Computed values

rev-vdW-DF2 run on reaction Al(CH3CH(CH2)CH3)3* → Al(CH3CH(CH2)CH3)2* + CH3CH(CH2)CH3* on Al/Ni-terminated NiAl(110) precovered with 2.4 Me-amd per nm², 1.64 nm² cell, Me-amd: N,N'-dimethylacetamidinate (remark: this method missed its lab check on clean surfaces' barriers; the layer rearranges into a higher form than its reference, and a lower one may exist; any barrier to entering the layer is left out) finished: energy of the activated complex relative to the reactant in the gas phase = 0.00 eV
r²SCAN on HSE06 geometries run on sapphire (aluminum(III) oxide), Ca_Al-Zr_Al associate, charge -1, spin 1/2, about C3 symmetry, nucleus: O with 4 Al at 1.86 to 1.98 Å, 3.42 Å from the atom with the most spin, mean of 3 alike finished: oxygen-17 quadrupole coupling constant (QCC) = 2.15 MHz, Voronoi atomic spin population ρ = 0.012 electrons